Computed values

Crystal; Space group; System; Functional; Result; measured
In2GaAl3P6; Pm; Va_Al^{0} (site 1 of 3), 24-atom simulation cell; DFT-HSE06; "theoretical largest gap near EF 1.221 eV; theoretical energy gap between occupied and unoccupied states 0.000 eV; total magnetic moment per cell 1 μ_B; maximum site-projected spin moment 0.443 μ_B"; -
Cd3Hg2S4Se; F222; -; DFT-HSE06; "theoretical largest gap near EF 1.003 eV; theoretical energy gap between occupied and unoccupied states 1.003 eV"; -
GaAlSb2; C222; Ga_Al^{0} (site 2 of 2), 24-atom simulation cell; DD-RSH-CAM; "theoretical largest gap near EF 1.171 eV; theoretical energy gap between occupied and unoccupied states 1.171 eV"; -
ScAl5N6; P31m; neutral O interstitial, 36-atom cell; DFT-r2SCAN; "theoretical largest gap near EF 3.715 eV; theoretical energy gap between occupied and unoccupied states 3.715 eV"; -
LaBiO4; P2_1/c; S_O (site 4 of 4), substituted fraction x = 1/16; DD-r2SCANH; "theoretical largest gap near EF 2.264 eV; theoretical energy gap between occupied and unoccupied states 2.260 eV"; -
MgBi2F12; P-1; O substituting for F (site 4 of 6), 1 in 24; HSE06+D3(BJ); "theoretical largest gap near EF 3.730 eV; theoretical energy gap between occupied and unoccupied states 3.730 eV; total magnetic moment per cell 1 μ_B; maximum site-projected spin moment 0.920 μ_B"; -
PrSF; P4/nmm; -; HISS; "theoretical largest gap near EF 2.578 eV; theoretical energy gap between occupied and unoccupied states 2.578 eV; maximum site-projected spin moment 1.945 μ_B"; optical gap = 2.6 eV (tetragonal, PbFCl type, diffuse reflectance)
Ag2MnSnS4; I-42m; -; DFT-HSE06; "theoretical largest gap near EF 1.292 eV; theoretical energy gap between occupied and unoccupied states 1.292 eV; maximum site-projected spin moment 4.450 μ_B"; Ag2MnSnS4 (monoclinic): band gap = 2.0 eV